[time-dependent LDA] K4P2S6 [C2/m, no. 12]: main EELS peak energy (TDDFT) = 17.4 eV
[r2SCAN] Cu2I3Rb [Cmcm, no. 63]: high-frequency dielectric constant = 4.13
[r2SCANh] Ge3Mo3O16Zn4 [Pmn21, no. 31]: formation energy = -1.9 eV atom⁻¹
[HSE06] Ca4S5Sn [I4/mmm, no. 139]: theoretical Eg^dir = 0.77 eV, density = 3.11 g/cm3, ΔE vs. competing phases = 26 meV atom⁻¹
[r2SCAN] Cd5La3Zn [P-62m, no. 189]: formation energy = -0.4 eV atom⁻¹
[Boltzmann equation in PET-MAD, on a structure that the potential relaxed and DFT didn't] Rb2Cu2HgP2 [C2/m], temperature: 300: directionally averaged lattice contribution to the thermal conductivity at room temperature (MLFF + BTE) = 0.80 W/m·K, lattice thermal conductivity (LTC) along the highest-LTC direction, MLFF-based BTE, 300 K = 0.87 W/m·K, MLIP-BTE phonon thermal conductivity at room temperature, minimised over all directions = 0.73 W/m·K, ratio of maximum to minimum directional lattice thermal conductivity at room temperature from the Boltzmann transport equation with a machine learning interatomic potential = 1.19, direction-averaged LTC in the isotopically pure limit at room temperature (MLP-based phonon BTE) = 0.80 W/m·K, mean frequency-normalised phonon linewidth at room temperature from MLIP-based Boltzmann transport = 3.6 %
[HSE06] Be2N2Ra [I4/mcm, no. 140]: theoretical Eg = 1.8 eV
[r2SCAN's bands fitted to HSE06's (with spin-orbit coupling)] gamma-Cl2Pd, temperature: 300, bands: hse06, doping: 19: signed HSE06+SOC energy gap of the underlying bands (negative = overlap) = 2.08 eV
[r2SCAN] H4MgSc [R-3m, no. 166]: theoretical Eg = 0.0 eV
[PBEsol, Reuss's bound at 300 K] Au5MgPr2Zn2 [R-3m, no. 166]: PBEsol-calculated K_Reuss at room temperature = 89.6 GPa
[HSE06] BrCdCl [Pnma, no. 62]: theoretical Eg = 3.8 eV
[r2SCAN] BiO3Sc [Pnma, no. 62], temperature: 300: fractional four-phonon contribution to the inverse lifetime of heat-carrying phonons at room temperature from Boltzmann transport theory at the r2SCAN level = 22 %, phonon MFP at 50% of cumulative κL at room temperature from the Boltzmann transport equation with r2SCAN = 14.1 nm
[r2SCAN+rVV10] B4NdOs4 [P42/n, no. 86]: formation energy = -0.4 eV atom⁻¹
[r2SCAN] CrRh2Ti [Fm-3m, no. 225]: largest local moment = 3.17 μ_B, μ0M = 0.83 T, modulus of the electron spin polarization P(EF) = 67 %, energy of the lowest non-ferromagnetic order relative to the ferromagnetic state = 60 meV per magnetic atom
[r2SCAN+rVV10] CsSe3Sn [P-1, no. 2]: volume = 34 A^3/atom
[r2SCAN+rVV10] ScThS3 [Cmcm]: density = 5.83 g/cm3, ΔE vs. competing phases = 20 meV atom⁻¹, cohesive energy per atom = 6.23 eV atom⁻¹, density of states at the Fermi level = 0.28 per eV per atom
[r2SCAN] C2Na3Pd [P-31m, no. 162]: density = 2.52 g/cm3, ΔE vs. competing phases = 60 meV atom⁻¹, cohesive energy per atom = 3.74 eV atom⁻¹, density of states at the Fermi level = 0.09 per eV per atom
[r2SCAN] AcP2Pt2Sr [P21, no. 4]: formation energy = -1.3 eV atom⁻¹
[r2SCAN+rVV10] Bi3Pa5Sb [P63/mcm, no. 193] (remark: the magnetic order is undecided): total magnetic moment per atom = 0.0 μB per atom
[r2SCAN] AsTc [P213, no. 198]: volume = 15 A^3/atom
[r2SCAN+rVV10, for the best-conducting or the mean polarisation] Ba2BiSn4Tl [R-3m, no. 166]: energy ħω_pl of the lowest plasma resonance (highest-conductivity or mean polarisation) = 10.87 eV
[r2SCAN, static, by perturbation theory] AlGeLaSe4 [Ama2, no. 40]: powder average of the second-order non-linear coefficient d at zero frequency = 28.85 pm/V, largest zero-frequency second-harmonic coefficient d for co-polarized fields = 52.35 pm/V
[r2SCAN+rVV10] BiSnTe4 [P-3m1, no. 164]: theoretical Eg = 0.0 eV
[r2SCAN+rVV10] BiFS [P4/nmm, no. 129]: theoretical Kane energy at the minimum direct band gap = 0.00 eV, theoretical blueshift of the optical absorption onset from the electronic band gap = 0.51 eV
[r2SCAN] Pb3TiO6 [R3]: formation energy = -1.7 eV atom⁻¹
[G₀W₀@r2SCAN, before the exciton] F2HgK2 [I4/mmm, no. 139]: theoretical Eg (G0W0, no excitonic correction) = 2.76 eV
[HSE06] Al2AsCuSe2 [I-4m2, no. 119]: theoretical Eg^dir = 1.83 eV, density = 4.35 g/cm3, ΔE vs. competing phases = 14 meV atom⁻¹
[PET-OMATPES, in a cluster expansion on structures that the potential relaxed and DFT didn't] AsGe2Ni3Pd3 [P-62m, no. 189], pair: Ni Pd: order–disorder temperature TOD from a cluster expansion (CE) of ML-potential energies = 1378 K, antisite concentration at 1000 K from a cluster expansion fitted to a machine-learned potential = 13.9 %, ordering energy ΔE_ord (CE trained on ML potential energies) = 62 meV atom⁻¹
[r2SCAN+rVV10] AgWO3(OH)·H2O [P21, no. 4]: density = 6.03 g/cm3, ΔE vs. competing phases = 25 meV atom⁻¹, cohesive energy per atom = 4.71 eV atom⁻¹
[r2SCAN] Ca2InO10Ta3 [P4/mmm, no. 123]: electron effective mass = 0.44 m0
[r2SCAN] O3Sb2 [Pccn, no. 56]: maximum eigenvalue of the hole effective-mass tensor = 1.62 m0, energy separation between the highest and second-highest valence bands at the VBM k-point = 0.22 eV, minimum interband spacing to the next-higher band over near-edge electron states = 0.00 eV, smallest separation ΔE_min to the next band for near-edge hole states = 0.11 eV, energy separation between the CBM and the opposite-spin conduction band edge = 0.00 eV, depth of the highest opposite-spin valence state below the valence band maximum = 0.00 eV
[PBEsol] Al4LiRe2 [I4/mmm, no. 139]: density = 8.02 g/cm3, density of states at the Fermi level = 0.83 per eV per atom